First-principles data

We ran r2SCAN meta-GGA on a (110) slab of zinc platinum oxide Zn$_2$PtO$_4$ in #91 and found that its ionization potential is 5.7 eV.
When a (001)-oriented Ga$_4$CuAs$_3$Te$_2$ surface in #119 is calculated with r²SCAN+rVV10, the ionization potential is 5.3 eV.
We ran r2SCAN meta-GGA on a (010) slab of radium lead sulfide RaPbS$_2$ in #14 and found that its ionization potential is 4.2 eV.
When a (100) slab of strontium beryllium fluoride SrBeF$_4$ in #63 is calculated with r2SCAN meta-GGA, the ionization potential is 9.1 eV.
When the (011) surface of K3HgInTeS3 in P21/c is calculated with r2SCAN meta-GGA, the ionization potential is 4.0 eV.
When the (110) surface of Li2BeSiC2 in I-42d is calculated with r2SCAN meta-GGA, the ionization potential is 3.6 eV.
We ran r²SCAN+rVV10 on the (110) surface of La3InSe6 in Cmc21 and found that its ionization potential is 5.1 eV.
When a (100) slab of zinc beryllium sulfide Zn$_{25}$Be$_2$S$_{26}$ in #44 is calculated with r2SCAN meta-GGA, the ionization potential is 5.5 eV.
When a (010)-oriented VO$_2$F surface in #63 is calculated with r²SCAN+rVV10, the ionization potential is 9.2 eV.
When a (001) slab of bismuth copper oxide BiCu$_2$O$_3$ in #11 is calculated with r²SCAN+U+rVV10, the ionization potential is 4.5 eV.
We ran r2SCAN meta-GGA on a (10$\bar{1}$)-oriented monoclinic double perovskite NbSmSr$_2$O$_6$ surface (remark: 4f levels left out) and found that its ionization potential is 5.6 eV.
We ran r²SCAN+U on a (100)-oriented CaFe$_3$O$_{13}$P$_3$ surface in #11 and found that its ionization potential is 7.5 eV.